First-principles data

tetragonal MnPt4Ni5 (space group No. 83) / DFT-PBEsol / speed of sound (shear waves, polycrystal) 2.535 km s⁻¹ / Θ_D (elastic) 363.2 K
MoPd6Zn (space group P4/mmm), neutral Zn vacancy, 32-atom cell / DFT (r2SCAN) / mean density of states in a window of roughly ±0.4 eV centred on E_F 0.649 states/eV per atom
rhombohedral V4Mo3 (space group No. 166), neutral molybdenum vacancy (Vac(Mo)) (next to 8 V), supercell of 28 atoms, under vanadium-rich conditions / DFT (r2SCAN) / ΔE_f 3.24 eV
orthorhombic Cr2WMoC4 (space group No. 25), neutral molybdenum on the tungsten site (Mo(W)), supercell of 32 atoms / r2SCAN+rVV10 / mean density of states in a window of roughly ±0.4 eV centred on E_F 0.276 states/eV per atom
Sr2CaI6, neutral strontium vacancy (V(Sr)) in a sheet, supercell of 45 atoms / hybrid DFT (HSE06) / CBM depth below vacuum 6.21 eV
cubic PdAgZn2 (space group No. 225) / DFT (LDA) (remark: doubtful: it includes the strain energy of another functional's geometry) / formation energy per atom -0.29 eV/atom
triclinic Ca6GaAu7 (space group No. 1), dopants far apart / optB88-vdW / mean density of states in a window of roughly ±0.4 eV centred on E_F 0.490 states/eV per atom
tetragonal GeS2 (space group No. 122), substitutional vanadium impurity at the germanium site, substituted fraction x = 1/16 / DFT (r2SCAN) / total magnetic moment per cell 1 μ_B / maximum atom-resolved spin moment 0.932 μ_B
W2Pt6CuAg3 (space group I4mm) / EAM (force field) / B_0 171 GPa
ZnIn3AsSe4 (space group P1), neutral Se vacancy (site 4 of 4), 36-atom cell / hybrid DFT (HSE06) / calculated largest energy gap near the Fermi level 1.923 eV / calculated E_LUMO − E_HOMO 1.923 eV
tetragonal Be2SSe (space group No. 115), substitutional arsenic impurity at the sulfur site (As(S)), As doping level: 6.25% / GAM / total magnetic moment per cell 1 μ_B / maximum atom-resolved spin moment 0.248 μ_B
tetragonal VTaMo2O10 (space group No. 99), substitutional niobium impurity at the molybdenum site (Nb(Mo)), substituted fraction x = 1/4 / PBEsol+DMFT / long-time d-shell moment in the paramagnet (maximum over sites) 0.885 μ_B / maximum instantaneous local moment of a d shell 1.623 μ_B
stannite Cu2ZnSiTe4 (space group No. 121), substitutional vanadium impurity at the zinc site, substituted fraction x = 1/5 / r2SCAN0 (remark: doubtful: the run may have ended in a false, metastable or unconverged electronic or spin state) / calculated largest energy gap near the Fermi level 0.977 eV / total magnetic moment per cell 1 μ_B / maximum atom-resolved spin moment 2.258 μ_B [experimental value: undoped Cu2ZnSiTe4 (stannite, I-42m): band gap = 1.47 eV (300 K, direct)]
(11-20)-oriented rhombohedral MgSc2O surface (space group No. 160), 6.4-Å-thick slab / DFT-PBEsol / mean density of states in a window of roughly ±0.2 eV centred on E_F 0.903 states/eV per atom
monoclinic Cd6SSe3Te2 (space group No. 6), neutral selenium on the tellurium site (Se(Te)) (site 1 of 2), pure-element reservoirs, 24-atom supercell / DFT-PBEsol / ΔE_f -0.45 eV
YNiSn (space group P31m), neutral Ni vacancy (next to 6 Sn and 3 Y), 27-atom cell / DFT (r2SCAN) / mean outward relaxation of the nearest neighbours around the defect 0.007 Å / max. displacement of host atoms 0.096 Å
triclinic GaAl4PAs4 (space group No. 1), substitutional sulfur impurity at the arsenic site (S(As)) (site 4 of 4), substituted fraction x = 1/12 / DFT (r2SCAN) / lattice parameter a 3.969 Å / b-axis length 5.623 Å / lattice constant c 10.50 Å / mean dopant–neighbour distance over the 4 closest atoms 2.452 Å / lattice volume change on a per-atom basis -1.045 %
triclinic In6TiGa11Sb18 (space group No. 1) / hybrid DFT (HSE06) / lattice parameter a 9.924 Å / b-axis length 9.926 Å / lattice constant c 12.62 Å
α-VIr (space group No. 65) / DFT-PBEsol / calculated bandgap energy 0.00 eV
orthorhombic Ag2ClF2 (space group No. 70) / DFT (r2SCAN) / mean density of states in a window of roughly ±0.4 eV centred on E_F 0.495 states/eV per atom
trigonal TaSn4S6Se4 (space group No. 156), substitutional phosphorus impurity at the sulfur site (P(S)) (site 6 of 6), substituted fraction x = 1/18 / HSEsol / mean density of states in a window of roughly ±0.4 eV centred on E_F 0.250 states/eV per atom
rhombohedral HfZrTi3N5 (space group No. 160) / r2SCAN+D3(BJ)-ATM+SOC / mean density of states in a window of roughly ±0.4 eV centred on E_F 0.380 states/eV per atom
rhombohedral ZrP (space group No. 160), substitutional arsenic impurity at the phosphorus site (As(P)) (site 2 of 2), substituted fraction x = 1/14 / DFT-PBEsol / mean density of states in a window of roughly ±0.4 eV centred on E_F 0.289 states/eV per atom
tetragonal MnBeSe2 (space group No. 115) / DFT-PBEsol (remark: doubtful: the cell and its end members may not have kept one structure) / ΔH_mix relative to BeSe (F-43m) and MnSe (F-43m) 29.14 meV/atom
CaLaS2, thin film exposing the (110) face, roughly 12 Å in thickness, a {100} face of the cubic parent, outermost calcium substituted with magnesium / HSEsol / work function 2.45 eV
tetragonal Pt9ZnIn2 (space group No. 123), neutral indium on the platinum site (In(Pt)) (site 3 of 4), supercell of 24 atoms / DFT (r2SCAN) / mean density of states in a window of roughly ±0.4 eV centred on E_F 0.559 states/eV per atom
tetragonal Fe7Ir (space group No. 123) / PBEsol+DMFT / long-time d-shell moment in the paramagnet (maximum over sites) 2.031 μ_B / maximum instantaneous local moment of a d shell 2.466 μ_B
orthorhombic Nb2WMoSi8 (space group No. 35), neutral tungsten on the silicon site (W(Si)) (next to 1 Mo, 4 Nb and 5 Si), supercell of 36 atoms / DFT-PBEsol / mean density of states in a window of roughly ±0.4 eV centred on E_F 0.287 states/eV per atom
trigonal V3W4C2N5 (space group No. 156), substitutional silicon impurity at the carbon site (Si(C)) (site 1 of 2), Si doping level: 16.7% / DFT (r2SCAN) / lattice parameter a 2.859 Å / lattice constant c 19.45 Å / mean dopant–neighbour distance over the 6 closest atoms 2.305 Å / lattice volume change on a per-atom basis 2.273 %
Ac4O4BrCl3 (space group I4mm) / DFT-PBEsol / volume per atom 21.2 Å^3/atom
monoclinic Al2InGaTe2Se2 (space group No. 6) / r2SCAN+D4 / calculated bandgap energy 1.12 eV
gamma-Ti3O5, substitutional aluminum impurity at the oxygen site (Al(O)) (site 1 of 3), substituted fraction x = 1/20 / hybrid DFT (HSE06) (remark: doubtful: the cell isn't fully relaxed) / mean density of states in a window of roughly ±0.4 eV centred on E_F 0.129 states/eV per atom